optB88-vdW//rev-vdW-DF2 run on elementary step HCOOH* → HCO* + OH* over Rh(211) at an (EtCp) precoverage of 1.7 per nm², slab area 1.78 × 10⁻¹⁴ cm² per cell (remark: not checked against measurements) finished: energy of reaction with all species adsorbed separately = -0.56 eV
r2SCAN run on amorphous In-Zn oxide (In:Zn = 1:5), O atom (bonded to 2 In and 2 Zn; 2.80 Å from the defect) at an O vacancy holding two H (charge +2; as one H on metal and a hydroxyl; the missing O was bonded to 2 In and 2 Zn; nearest metals Zn at 1.9 Å, Zn at 1.9 Å, In at 2.6 Å, In at 2.9 Å and Zn at 3.3 Å) (remark: such values missed their lab check; a learned potential made the glass) finished: ¹⁷O QCC (C_Q) = 2.78 MHz, η_Q = 0.71
r²SCAN molecular dynamics run on Si(100)-(2×1), with one H on each dimer atom, one impact of a neutral 15 eV Ar atom, incident along the normal, on a line that passes 1.92 Å from Si 1.2 Å below the top and 0.14 Å from Si 2.5 Å below the top, slab at 0 K (remark: one trajectory, not a mean) finished: E_kin of the remaining atoms at the final time step (561 fs) = 4.23 eV, ΔPE at the last time step (561 fs) = 5.76 eV, cumulative energy removed by heat-bath damping at the end of the run (t = 561 fs) = 4.52 eV
HSE06 ΔSCF on r²SCAN+rVV10 geometries run on pristine AlN (10-10) facet, C atom (in C6H18N3Ti; bonded to 3 H and N; C-N 1.46 Å) of the adsorbed product of the step Ti(NMe2)4 → Ti(NMe2)3* + NMe2*, 1.08 nm⁻² coverage (remark: not checked against measurements; the product may have lower forms) finished: C 1s core-level shift vs. C bonded to 3 H and N in gas-phase Ti(NMe2)4, averaged over 8 such atoms = -0.60 eV
HSE06-D3(BJ)//r²SCAN+rVV10 run on surface-fluorinated α-Al2O3(0001), 10.2 F nm⁻², reaction Al(NH2)2* + F* + NH3(g) → Al(NH2)3* + HF(g) at a top Al atom (originally bonded to 3 F and 3 O), after surface restructuring, in a cell of 1.37 nm² (remark: not checked against measurements; the surface has many rebuilt forms, and lower ones may exist) finished: ΔE_uptake of the ligand = 0.77 eV
HSE06 run on diamond-cubic Ge (Fd-3m), Nb on Ge's site, charge +1, Nb relaxed off the site, like an interstitial beside a vacancy (remark: rough, as its electronic state depends on the k-points) finished: shortest Nb–Ge distance among the neighbors of Nb and of its initial site = 2.54 Å, Nb–Ge distance for the 2nd to 3rd nearest Ge atoms among the neighbors of Nb and of its initial site = 2.62 Å, d(Nb–Ge) for the 4th–6th nearest Ge atoms among those neighbouring Nb or its original site = 2.65 Å, d(Nb–Ge) for the 7th–8th nearest Ge atoms among those neighbouring Nb or its original site = 3.03 Å, interatomic distance between Nb and the 9th nearest of the germanium atoms neighboring it or its starting position = 3.04 Å, interatomic distance between Nb and the 10th nearest of the germanium atoms neighboring it or its starting position = 4.46 Å
harmonic transition-state theory on optB88-vdW//rev-vdW-DF2 run on cleavage of SiH2I2* into SiH2I* + I* on a tetragonal MoSi2(112) slab terminated by Si and pre-covered by 2.4 (CH3)3CN per nm², slab area 1.65 × 10⁻¹⁴ cm² per cell (remark: the same calculation in rev-vdW-DF2 missed its lab check on clean surfaces' barriers; any barrier to entering the layer is left out) finished: common logarithm of the reaction probability per surface collision from the gas phase at 300 °C, layer blocking not included = -4.2
LAK on r²SCAN geometries run on amorphous InGaZnO4, In atom (bonded to 6 O; 3.84 Å from the defect) at an O vacancy holding one H (charge -1; as H on metal; the missing O was bonded to 2 Ga and 1 Zn; nearest metals Ga at 1.5 Å, Ga at 1.5 Å, Zn at 2.0 Å, Zn at 3.8 Å and In at 3.8 Å) (remark: such values missed their lab check, which had only other elements; a learned potential made the glass; metals trap two of the electrons, and in HSE06 such forms are almost never as stable as charge +1) finished: ¹¹⁵In C_Q = 256 MHz